Q: What does r²SCAN give for a Zn atom (bonded to 4 O; 3.05 Å from the defect) at interstitial H (charge -1; as H on metal; nearest metals In at 1.8 Å, In at 2.3 Å, Zn at 2.4 Å, Zn at 3.0 Å and Zn at 3.1 Å) in a-InGaZnO (In:Ga:Zn = 2:1:1) (remark: such values missed their lab check; a learned potential made the glass; usually not the lowest form at this charge)?
A: The C_Q (e²qQ/h) of ⁶⁷Zn is -19.4 MHz and the asymmetry parameter η of the electric field gradient tensor is 0.58.

Q: What does r2SCAN ΔSCF give for an O atom (of a hydroxyl; neighbours Zn at 1.99 Å (which has 4 O), In at 2.12 Å (6 O), In at 2.55 Å (6 O); H at 0.985 Å; 0.98 Å from the defect) at interstitial H (charge +1; as a hydroxyl; nearest metals Zn at 2.5 Å, Zn at 2.7 Å, Ga at 2.8 Å, In at 2.8 Å and In at 2.9 Å) in a-InGaZnO (In:Ga:Zn = 2:2:1) (remark: a learned potential made the glass; without the cell's charged background, about 0.2 eV higher per unit of positive charge)?
A: The O 1s core-level shift (CLS) from the mean O binding energy in the pristine film is 1.27 eV.

Q: What does PBE0-D3(BJ)/SMD//B3LYP-D4 with no outer waters give for the aqueous equilibrium [Cu(H2O)6]²⁺ + C2H4N4 ⇌ [Cu(C2H4N4)(H2O)5]²⁺ + H2O (ligand, in any protonation state: 3-amino-1,2,4-triazole) (remark: the same calculation in ωB97M-V/SMD missed its lab check; the method's mean absolute error on like measurements is 8.8 log units)?
A: The log K for binding at 25 °C is 6.2.

Task: estimate the r²SCAN result for S at the grain boundary of a Σ3 (112)[1-10] symmetric tilt bicrystal of fcc Ir (solute in place of Ir, solute density per area 5.52 nm⁻²).
Answer: shortest S-Ir contact 2.29 Å, shortest sulfur-sulfur distance 2.72 Å, Q_Bader of solute S -0.19 e and solute-induced expansion normal to the boundary (relative to the clean boundary) 0.16 Å

Task: estimate the HSE06 result for Ag on Si's site in 4H-SiC (space group P63mc) (on the 2b site with 4 C neighbours at a mean 1.89 Å) (remark: less sure for a partly filled d or f shell; the host's gap may be too narrow).
Answer: (+/0) CTL above the VBM 0.33 eV, (+/0) CTL below the CBM 2.81 eV, (0/-) CTL above the VBM 1.46 eV, (0/-) CTL below the CBM 1.68 eV, (-/2-) CTL above the VBM 2.07 eV and (-/2-) CTL below the CBM 1.07 eV

Task: estimate the ωB97M-V//ωB97X-D3(BJ) result for gaseous HCO (name: formyl radical).
Answer: adiabatic ionisation energy 8.20 eV

Q: What does r2SCAN+rVV10 give for a freestanding Hf0.5Zr0.5O2 membrane with (101) faces and 2 cation layers, derived from the tetragonal P42/nmc polymorph (Miller indices referred to a 3.6 × 3.6 × 5.2 Å cell, alternating Hf and Zr planes, 4 O each replaced by 2 F per surface per 45 Å² cell) (remark: not checked against measurements; the film left that phase as it relaxed, and what it became depends on the search; the phase may yet survive in DFT)?
A: The cation interlayer distance d_1,2, counted from the surface and averaged over the two sides of the slab is 3.368 Å.

Task: estimate the HSE06 on r2SCAN geometries result for an O atom (bonded to 2 Ga and 1 Zn; 3.29 Å from the defect) at interstitial H (charge -1; as H on metal; nearest metals Zn at 1.7 Å, Zn at 1.7 Å, Zn at 2.6 Å, Ga at 2.6 Å and Zn at 3.4 Å) in a-Ga-Zn-O (cation ratio Ga:Zn = 1:2) (remark: such values missed their lab check; a learned potential made the glass; usually not the lowest form at this charge; the sign means little, as η is near 1).
Answer: ¹⁷O NMR quadrupolar coupling parameter C_Q 5.28 MHz